{"compound": "Al₃Ta", "space_group": "I4/mmm", "system": "0.2 at.% excess Al, D022 structure", "method": "r²SCAN + dilute-defect thermodynamics", "remark": "this method missed its lab check on diffusion in compounds; a lower path may exist", "in-plane (⟂ c) effective diffusion activation energy at 300 °C, Ta vacancy mechanism, including formation and migration terms [eV]": 4.50, "in-plane (⟂ c) effective diffusion activation energy at 300 °C, divacancy mechanism, including formation and migration terms [eV]": 4.56}
{"compound": "Ta₂Si", "space_group": "I4/mcm", "system": "0.2 at.% excess Ta", "method": "RPBE + dilute-defect thermodynamics", "remark": "the same calculation in r2SCAN missed its lab check on diffusion in compounds", "in-plane (⟂ c) effective diffusion activation energy at 300 °C, Ta vacancy mechanism, including formation and migration terms [eV]": 6.29, "in-plane (⟂ c) effective diffusion activation energy at 300 °C, divacancy mechanism, including formation and migration terms [eV]": 5.14, "in-plane (basal) effective diffusion activation energy for interstitial Ta at 300 °C, sum of formation and migration energies [eV]": 7.52}